First-principles data

Cu2SnF8 (No. 12) by r2SCAN+U => atomic volume 12.4 Å3/atom